{"formula": "amorphous InGaZnO4 of low density (5.24 g/cm³)", "case": "O atom (bonded to 1 Ga and 3 Zn; 3.61 Å from the defect) at interstitial H (charge -1; as H on metal; nearest metals Ga at 1.6 Å, Zn at 3.1 Å, Zn at 3.2 Å, Ga at 3.2 Å and Zn at 3.3 Å)", "xc": "DFT (r2SCAN)", "remark": "such values missed their lab check; a learned potential made the glass; usually not the lowest form at this charge", "nuclear quadrupole coupling constant C_Q of ¹⁷O [MHz]": 2.06, "asymmetry parameter η of the electric field gradient tensor": 0.74}